crystal; space group; case; method; calculated band gap [eV]
PdPtSe2Te2; Pc; (010) surface, 19.6 Å thick; HSE06 hybrid DFT; 0.0